{"formula": "Ba3SrCo4O12", "sg": "Pmm2", "xc": "r2SCAN+U", "remark": "the crystal is unstable", "energy cost of O2 loss [eV per molecule]": 1.35}
{"formula": "monoclinic Fr2RbMnO4", "sg": "P21/m, monoclinic", "xc": "r2SCAN+U", "energy cost of O2 loss [eV per molecule]": 5.91, "weight fraction released as O2 in the first step [%]": 2.5}
{"formula": "Rb2Na3TlO4", "sg": "Ibam", "xc": "DFT (r2SCAN)", "remark": "the crystal is unstable", "energy cost of O2 loss [eV per molecule]": 1.80}
{"formula": "Ba2MgReO6", "sg": "Fm-3m", "xc": "DFT (r2SCAN)", "energy cost of O2 loss [eV per molecule]": 6.74, "weight fraction released as O2 in the first step [%]": 8.3}
{"formula": "tetragonal Sr2VO4", "sg": "I4/mmm, tetragonal", "case": "species: O2", "xc": "r2SCAN+U", "energy cost of O2 loss [eV per molecule]": 8.70, "weight fraction released as O2 in the first step [%]": 2.8}
{"formula": "tetragonal SrAu2O4", "sg": "I41/a, tetragonal", "xc": "DFT (r2SCAN)", "energy cost of O2 loss [eV per molecule]": 1.76, "weight fraction released as O2 in the first step [%]": 7.0}
{"formula": "cubic Ba2BiScO6", "sg": "Fm-3m, cubic", "xc": "DFT (r2SCAN)", "energy cost of O2 loss [eV per molecule]": 3.73, "weight fraction released as O2 in the first step [%]": 2.6}
{"formula": "orthorhombic Ra3BaCo4O12", "sg": "Imm2, orthorhombic", "xc": "r2SCAN+U", "remark": "the crystal is unstable", "energy cost of O2 loss [eV per molecule]": 2.50}
{"formula": "monoclinic Pb5O4S", "sg": "P21/m, monoclinic", "case": "species: O2 S", "xc": "r2SCAN+rVV10", "energy cost of O2 loss [eV per molecule]": 5.09, "weight fraction released as O2 in the first step [%]": 5.7, "ΔE_rxn for S(s) loss [eV per S atom]": 1.34, "first-step mass loss due to S release [%]": 2.8}
{"formula": "Ra2PbO4", "sg": "Pnma", "xc": "DFT (r2SCAN)", "remark": "the crystal is unstable", "energy cost of O2 loss [eV per molecule]": 2.29}
{"formula": "rhombohedral Ba3Mn2O8", "sg": "R-3m, rhombohedral", "xc": "a search for the first decomposition (r2SCAN), in part estimated by learned potentials", "energy cost of O2 loss [eV per molecule]": 2.74, "weight fraction released as O2 in the first step [%]": 2.5}
{"formula": "monoclinic Rb3MnO4", "sg": "P21/m, monoclinic", "xc": "a search for the first decomposition (r2SCAN+U), in part estimated by learned potentials", "remark": "the crystal is unstable", "energy cost of O2 loss [eV per molecule]": 5.11}
{"formula": "rhombohedral Ra3CoO5", "sg": "R3c, rhombohedral", "xc": "r2SCAN+U", "remark": "the crystal is unstable", "energy cost of O2 loss [eV per molecule]": 3.63}
{"formula": "rhombohedral NaSr3BiO6", "sg": "R-3c, rhombohedral", "xc": "DFT (r2SCAN)", "energy cost of O2 loss [eV per molecule]": 3.51, "weight fraction released as O2 in the first step [%]": 2.7}
{"formula": "orthorhombic SrNdFeO4", "sg": "Cmcm, orthorhombic", "xc": "r2SCAN+U", "remark": "the crystal is unstable", "energy cost of O2 loss [eV per molecule]": 5.74}
{"formula": "CsCrO3F", "sg": "P-1", "xc": "DFT (r2SCAN)", "energy cost of O2 loss [eV per molecule]": 0.57, "weight fraction released as O2 in the first step [%]": 1.9}